Task: estimate the r2SCAN ΔSCF on r2SCAN+rVV10 geometries result for a surface Mo atom (bonded to H and 10 Mo; level with the adsorbate-free surface's top heavy atom; one of 2 alike) beside the adsorbed product of the step SiH3(NiPr2) → SiH3* + NiPr2* on bare Mo(110) (coverage 0.89 per nm²) (remark: its lab check passed, but had no case like this; the product may have lower forms).
Answer: Mo 3d5/2 core-level binding energy relative to E_F (calibrated against one experimental peak) 227.58 eV, Mo 3d5/2 binding energy shift relative to the substrate peak -0.31 eV, initial-state part of BE(Mo 3d5/2) − BE(substrate Mo 3d5/2) -0.19 eV and final-state component of the Mo 3d5/2 CLS (referenced to the substrate line) -0.12 eV